With PET-OMAD-S (machine-learned potential), we obtain for In2Ga3As2Sb3 (space group R3m) (-1% biaxial strain in the (10-10) plane) a V/N of 28.1 Å^3/atom.
Calculations on CsYBiH (space group P3m1, no. 156) (fixed CsInBiH cell) with PET-MAD-S 1.6 (machine-learned potential) yield a min. optical phonon freq. at Γ (imag. as negative) of 55.49 1/cm.
Calculations on LaRhSiN (space group P4/nmm, no. 129) with HSE yield a C33 of 336.0 GPa, a C44 of 81.62 GPa, a Poisson's ratio (Voigt–Reuss–Hill average) of 0.279, a polycrystalline longitudinal sound velocity of 6.151 km/s, a transverse elastic wave velocity in the polycrystal of 3.407 km/s and a θD from elastic constants of 446.1 K.
Calculations on ordered Cd0.2Hg0.4Zn0.4Te (space group R3m, no. 160) with GGA-PBEsol yield a ΔEf of -0.27 eV atom⁻¹.
With r²SCAN, we obtain for Cs2HgCl (space group Cmcm) (remark: doubtful) a mean density of states in a window of roughly ±0.2 eV centred on EF of 0.472 states/eV per atom.
Calculations on Rb2AuH (space group R-3m, no. 166) with WC yield a theoretical lowest direct band-gap energy E_dir of 1.999 eV.
Calculations on Rb2HgGeSe4 (space group I-42m, no. 121) with GGA-PBEsol yield a compression modulus of 22 GPa.
With GGA-PBEsol, we obtain for RuRhPt2 (space group P4/mmm, no. 123) a mean density of states in a window of roughly ±0.2 eV centred on EF of 1.516 states/eV per atom, an average vF of 3.525 10⁵ m/s, a polycrystalline shear modulus in the Voigt-Reuss-Hill approximation of 146.0 GPa, a Young's modulus (Voigt–Reuss–Hill average) of 378.0 GPa, a C11 of 461.9 GPa and a C12 of 220.4 GPa.